DFT results

crystal  symmetry  system  functional  remark  result
α-cristobalite SiO2(101) with 4.9 single silanols per nm²  -  band of the rock of CH3 bonded to N (the 2nd highest in wavenumber of 3 such; 3 modes per cell) at the reacting site after the step O-H* + HfCp(NMe2)3 → O-Hf(NMe2)3* + CpH, 1.6 nm² cell  rev-vdW-DF2  not checked against measurements; the product may have lower forms  infrared intensity (per cell, field normal to the surface) 3.9 km/mol
amorphous In-Ga-Zn oxide (In:Ga:Zn = 10:1:1)  -  O atom (bonded to 3 In and 1 Zn; 3.09 Å from the defect) at an O vacancy (charge +2; the missing O was bonded to 4 In; nearest metals In at 2.1 Å, In at 2.2 Å, In at 2.5 Å, In at 2.7 Å and In at 3.0 Å)  HSE06 on r2SCAN geometries  such values missed their lab check; a learned potential made the glass; includes a lasting rearrangement of the glass  quadrupole coupling C_Q of ¹⁷O 1.21 MHz
ferroelectric o-phase (Pca21) Hf₀.₅Zr₀.₅O₂ (001) layer between two grounded Mo (110) contacts  -  8 cation planes thick, ordered alloy, bcc Mo strained to fit the film, abrupt single-domain model, polarization counted from cubic fluorite, with Sr in place of all the outermost cations and 1 O removed for each outermost cation at its top interface, polarized toward the top interface, planes counted from the interface that the polarization points away from  r2SCAN+rVV10  not checked against measurements; the film became distorted at an interface  mean cation Bader charge in cation plane 7 2.61 e; mean cation Bader charge in cation plane 8 1.52 e
SiF adlayer on the Si/Ti-terminated Ti₅Si₃(0001) surface  -  1.44 nm² cell  optB88-vdW//rev-vdW-DF2  not checked against measurements  mean formation energy per adsorbate (9.7 per nm², against HF(g), SiH4(g) and H2(g)) -1.49 eV; mean formation energy per adsorbate (12.5 per nm², against HF(g), SiH4(g) and H2(g)) -1.37 eV; mean formation energy per adsorbate (13.2 per nm², against HF(g), SiH4(g) and H2(g)) -1.34 eV; mean formation energy per adsorbate (14.6 per nm², against HF(g), SiH4(g) and H2(g)) -1.22 eV
amorphous Ga-Zn oxide (Ga:Zn = 1:2)  -  H atom (of a hydroxyl; nearest O at 0.998 and 1.71 Å; its O has Zn at 2.00 Å (which has 4 O), Zn at 2.03 Å (3 O), Zn at 2.05 Å (4 O)) at interstitial H (charge -1; as a hydroxyl; nearest metals Zn at 2.4 Å, Zn at 2.4 Å, Zn at 2.4 Å, Zn at 2.7 Å and Ga at 2.9 Å)  HSE06 on r2SCAN geometries  such values missed their lab check, which had only other elements; a learned potential made the glass; it may ionize in a larger cell; metals trap two of the electrons, and in HSE06 such forms are almost never as stable as charge +1; includes a lasting rearrangement of the glass  quadrupole coupling C_Q of ²H 0.197 MHz; field-gradient asymmetry η 0.03
antipolar o-Hf₀.₅Zr₀.₅O₂ (100) film (Pbca, freestanding, 6 cation layers thick)  -  indexed on a 10.0 × 5.2 × 5.1 Å cell, Hf and Zr in alternate planes, at -1.5% biaxial strain, bare  one-shot HSE06 on r2SCAN+rVV10 orbitals and geometries  not checked against measurements; it may have no barrier to the lower form; only metastable  surface energy (mean of both faces, relative to the equally strained crystal) 1.91 J/m2; energy relative to the bulk monoclinic (P21/c) phase without strain 584.6 meV per cation
H₂O₂* → 2 OH* on CH₂CHCH₂-precovered Ir(111) (2.9 CH₂CHCH₂/nm²)  -  1.03 nm² cell  RPBE//rev-vdW-DF2  -  activation barrier from the adsorbed reactant 0.37 eV; reverse activation barrier from the separately adsorbed products 2.50 eV
excess oxygen atom in a-Ru₅₀Ti₅₀  -  in one cell, at the most stable site, with nearby atoms Ti 1.94, Ti 1.95, Ti 1.97, Ti 1.98 Å away  r2SCAN  a learned potential made the glass  vibrational frequency of O in the fixed host (lowest of three modes) 375 cm⁻¹; vibrational frequency of O in the fixed host (middle of three modes) 408 cm⁻¹; vibrational frequency of O in the fixed host (highest of three modes) 590 cm⁻¹
4H-SiC  P63mc  B on C's site next to S on C's site, 4H polytype, charge 0, spin 1/2, on the hexagonal site of C and the quasi-cubic site of C, about C1 symmetry, nucleus: Si with 3 C at 1.84 Å and 1 S at 2.28 Å, with the most spin  r2SCAN on HSE06 geometries  probably depends on the cell's size; the isotropic part lacks core polarization  isotropic ²⁹Si hyperfine coupling a -55.6 MHz; axial ²⁹Si hyperfine coupling b (A∥ = a + 2b) -27.6 MHz
O interstitial near the amorphous HfO₂/amorphous InGaZnO₄ interface  -  5.5 Å into the amorphous HfO2 from interface 2, bonded to 2 Hf + 1 O at charge +2, bonded to 3 Hf at charge -2  HSE06  one site in one model; a metastable level; not converged with the cell's size; its depth differs with its charge; this method missed its lab check  transition level above valence band of amorphous InGaZnO4 (-1/-2) 1.88 eV; transition level below conduction band of amorphous InGaZnO4 (-1/-2) 0.74 eV; transition level above valence band of amorphous HfO2 (-1/-2) 1.50 eV; transition level below conduction band of amorphous HfO2 (-1/-2) 4.06 eV
Si(100)-(2×1):H,OH with one of each on every dimer and all OH along the same edge of the row  -  C atom (in a molecule with no bond to the surface; bonded to H, C and N; one of 2 alike) of intact adsorbed 1,3-dimethylimidazol-2-ylidene, coverage 0.85 per nm²  r2SCAN ΔSCF on r2SCAN+rVV10 geometries  the surface is metastable, as it has a lower form; at best metastable, as a reacted form is lower  core-level C 1s binding energy (from the vacuum level of the adsorbate-free surface, calibrated to one measured line) 291.22 eV
In-Ga-Zn oxide (amorphous, 3:2:1 metal atomic ratio)  -  Ga atom (neighbours O at 1.91, 1.91, 1.92, 1.95 and 2.01 Å; nearest metal In at 3.08 Å), defect-free, quenched sample 5  HSE06 ΔSCF on r2SCAN geometries  not checked against measurements; a learned potential made the glass  core-level Ga 2p binding-energy shift (relative to its element's mean in the defect-free film) 0.10 eV
amorphous Ga-Zn-O with Ga:Zn = 1:5  -  Zn atom (bonded to 4 O at 1.94 to 2.05 Å), defect-free, quenched sample 4  LAK on r2SCAN geometries  such values missed their lab check; a learned potential made the glass  quadrupole coupling C_Q of ⁶⁷Zn 24.4 MHz
O3 adsorbed on hydroxylated tetragonal SrTiO3(001), SrO-ended, with 3.3 OH that bridge two Sr and 3.3 lattice OH per nm²  -  coverage 0.83 per nm², intact  r2SCAN+rVV10  not checked against measurements; the gap nearly closes, so it's sensitive to the cell and method; the real surface's reconstruction is left out; the surface is metastable, as it has a lower form; at best metastable, as a reacted form is lower in r2SCAN+rVV10  adsorption energy (negative if bound) -1.02 eV
zinc monoxide (ZnO)  -  Ag_Zn-V_O associate, charge +2, spin 1/2, about Cs symmetry  r2SCAN on HSE06 geometries  -  net spin on all the Ag atoms 0.34 electrons; net spin on all the O atoms 0.60 electrons; net spin on all the Zn atoms 0.05 electrons
nitrogen vacancy (V_N) in the vicinity of the HfO₂/GaN(0001) interface  -  0.9 Å into the GaN from interface 2, the N face, (000-1), of GaN against HfO2, at a site bonded to 3 Ga + 1 Hf  HSE06  one site in one model; a metastable level; the defect moves or rebonds away from this site; includes a wider rearrangement of the stack; this method missed its lab check  transition level above valence band of amorphous HfO2 (+2/+1) 3.66 eV; transition level below conduction band of amorphous HfO2 (+2/+1) 1.90 eV